Calculated properties

We ran ωB97M-V//r2SCAN+rVV10 with a CCSD(T) cluster correction on the reaction O-H* + O-V(NMe2)3* → (O)2V(NMe2)2* + HNMe2 (later ligand exchange; following O-H* + V(NMe2)4 → O-V(NMe2)3* + HNMe2; the grafted V is bonded to one O of the surface) on amorphous SiO2 surface with an OH density of 4.1 nm⁻² (slab model with a 1.45 nm² lateral cell) (remark: r2SCAN+rVV10 missed its lab check on barriers; a higher saddle may lie on the way; one patch of a glass that a learned potential made) and found that its reaction barrier is 0.65 eV, its energy barrier of the reverse surface reaction, from adsorbed products is 0.70 eV and its overall energy barrier including desorption (largest rise from any state to a later one) is 0.82 eV.
When the reaction I* + H* → HI(g) (recombinative desorption) at neighbouring atoms of two dimers in one row (Ge-I and Ge-H) on clean Ge(001)-(2×1) apart from the reaction site (slab model with a 2.56 nm² lateral cell) is calculated with RPBE//r2SCAN+rVV10 (remark: r2SCAN+rVV10 missed its lab check on barriers; no saddle was found), the reaction barrier is 1.35 eV.
We ran rev-vdW-DF2//r2SCAN+rVV10 on the etch step CH3Cl(g) → CH3 (on 1 Ge) + Cl (on 1 Si) (CH3Cl breaking its C-Cl bond) on adsorbate-free Si0.5Ge0.5(100)-p(2×2) (buckled dimers) (simulation box with 1.22 nm² in-plane area) (remark: not checked against measurements; one random arrangement of the alloy) and found that its E(TS) − E(adsorbed reactants) is 0.20 eV, its energy of the transition state with respect to the infinitely separated reactants is -0.33 eV, its activation energy of the reverse reaction is 2.11 eV and its overall reaction barrier, taken as the greatest climb from any state to one after it is 0.20 eV.